Simulation summary

crystal & system & functional & remark & result \\
\hline
4H-SiC & P–As complex (P$_{Si}$–As$_{Si}$), 4H polytype, charge 0, Cs symmetry, local vibrational mode: the highest of 2, mainly a stretch of C-P & r²SCAN & the structure may be metastable in r2SCAN & fraction of the mode's kinetic energy on a C atom 1.68 Å from the defect's P atom 0.79; fractional contribution of the defect's phosphorus atom to the kinetic energy of the mode 0.14 \\
GaN & Si–Be complex (Si$_{Ga}$–Be$_{Ga}$), charge 0, Cs symmetry, local vibrational mode: the 4th highest of 9, in a phonon gap & r²SCAN & - & mode kinetic energy fraction on N at 1.76 Å from the defect's Si 0.18; fractional contribution to the mode's kinetic energy from the larger contributor of 2 nitrogen atoms 1.80 Å from the defect's beryllium 0.13; fractional contribution of the defect's beryllium atom to the kinetic energy of the mode 0.12; proportion of the vibrational mode's kinetic energy carried by an N neighbour 1.80 Å away from the Be of the defect (lesser share of 2 such neighbours) 0.11; mode kinetic energy fraction on N at 1.77 Å from the defect's Be 0.07; mode kinetic energy fraction on N at 1.79 Å from the defect's Si 0.07 \\
InP & vacancy–Si complex (V$_{P}$–Si$_{In}$), charge 0, Cs symmetry, local vibrational mode: the 2nd highest of 6 & r²SCAN & - & fractional contribution of the defect's silicon atom to the kinetic energy of the mode 0.37; fraction of the mode's kinetic energy on a P atom 2.38 Å from the defect's Si atom 0.20; higher of the kinetic energy distribution (KED) fractions for the 2 phosphorus atoms 2.36 Å from the defect's silicon 0.18; lower of the kinetic energy distribution (KED) fractions for the 2 phosphorus atoms 2.36 Å from the defect's silicon 0.17; vibration angle of the defect's Si atom from a ⟨100⟩ direction 20 deg \\
cubic diamond (C) & C–S complex (C$_{i}$–S$_{C}$), charge +2, C1 symmetry, local vibrational mode: the 3rd highest of 3 found about its light atoms, mostly of atoms other than the defect's C & r²SCAN & - & E$_{kin}$(atom)/E$_{kin}$(mode) for one C at 1.45 Å from the defect C 0.50; mode KE fraction on one nearby C 0.31; fractional contribution of the defect's carbon atom to the kinetic energy of the mode 0.07; E$_{kin}$(atom)/E$_{kin}$(mode) for one C at 1.30 Å from the defect C 0.04 \\
MgO & B–B complex (B$_{Mg}$–B$_{Mg}$), charge +2, Ci symmetry, local vibrational mode: the 7th highest of 8, shared by the defect's B and B & r²SCAN & - & fractional contribution to the mode's kinetic energy from the larger contributor of 2 oxygen atoms 1.42 Å from the defect's boron 0.04; proportion of the vibrational mode's kinetic energy carried by an O neighbour 1.42 Å away from the B of the defect (lesser share of 2 such neighbours) 0.04; displacement angle θ relative to ⟨111⟩ (one B of the two in the defect) 4 deg \\